First-principles data

D022 titanium trialuminide, rhodium interstitial by DFT (r2SCAN) -> volume that one added Rh atom takes up 22.2 Å³, change of the cell's net moment with one Rh atom added 0.00 μB